According to DFT (PBEsol), TiNbAu [P4/nmm] (at 8 GPa) has a density of states within about 0.2 eV of the Fermi level of 0.881 states/eV per atom.